[detailed balance with unit sticking on optB88-vdW//rev-vdW-DF2] Al(CH3)2Cl adsorbed on Mo(111) (remark: the same calculation in rev-vdW-DF2 missed its lab check on binding energies): log10 k_des (s⁻¹) at 200 °C = -14.4, log10 k_des (s⁻¹) at 300 °C = -8.6, log10 k_des (s⁻¹) at 400 °C = -4.7
[detailed balance with unit sticking on r²SCAN+rVV10//rev-vdW-DF2] HI adsorbed on the Si-terminated (10-11) surface of hexagonal MoSi2 (remark: the same calculation in rev-vdW-DF2 missed its lab check on binding energies; some starts fell apart, so it may be short-lived): log10 k_des (s⁻¹) at 200 °C = 11.5, log10 k_des (s⁻¹) at 300 °C = 12.0, log10 k_des (s⁻¹) at 400 °C = 12.3
[detailed balance with unit sticking on r²SCAN+rVV10//rev-vdW-DF2] Al(acac)(CH3)2 adsorbed on Ru(0001), acac: acetylacetonate (remark: the same calculation in rev-vdW-DF2 missed its lab check on binding energies; a pose with a barely broken bond is lower; some starts fell apart, so it may be short-lived): log10 k_des (s⁻¹) at 200 °C = -8.8, log10 k_des (s⁻¹) at 300 °C = -3.6, log10 k_des (s⁻¹) at 400 °C = 0.0